DFT results

Heusler FeRu<sub>2</sub>Sn (110), outermost layer FeRu2Sn, subsurface FeRu2Sn / r2SCAN meta-GGA / outer atoms move out from slab middle (Fe) -0.11 Å / outer atoms move out from slab middle (Ru) -0.09 Å / outer atoms move out from slab middle (Sn) 0.20 Å
Zn4O(AsO4)2 [P21/c], Zn vacancy, site 4e at 0.29 0.74 0.96 / r²SCAN with HSE06 band edges / unpaired electrons (charge +3) 1 / unpaired electrons (charge +2) 0.00 / unpaired electrons (charge 0) 0.00 / unpaired electrons (charge -1) 1 / unpaired electrons (charge -2) 0.00
Cr<sub>2</sub>O<sub>12</sub>RuSr<sub>6</sub> (110) [C2/m, monoclinic], outermost layer Sr, subsurface O, CrO, O, Sr, O, Sr, O and RuO / r2SCAN meta-GGA / work function 2.82 eV
CrNiSi [Pnma, orthorhombic], dilute Sb impurity / r2SCAN meta-GGA (remark: it replaces Si) / heat of solution at saturation 0.99 eV / change of volume 12.2 Å³ per solute atom